At the r2SCAN+rVV10 level, LaSI [P21/c] shows a volume of 31.8 Å3/atom. According to DFT (r2SCAN), ScCoSn [P63mc] has a volume of 18.3 Å3/atom. According to hybrid DFT (HSE06), Tl2CdTe4 [I-42d] has a theoretical bandgap energy of 0.22 eV. At the r2SCAN+rVV10 level, Cu2PdCl4 [P4/mcc] shows a density ρ of 4.32 g/cm³, a ΔE vs. competing phases of 47 meV/atom and an atomization energy per atom of 3.21 eV per atom.